Simulation summary

| formula | symmetry | method | result |
|---|---|---|---|
| Pb₄PtS₃ | No. 221 | r2SCAN meta-GGA | mean atomic volume 25.1 Å^3/atom |
| rutile O₂V | No. 136 | r2SCAN+rVV10, for the best-conducting or the mean polarisation | lowest plasmon resonance energy (max-conductivity or avg. polarization) 1.77 eV |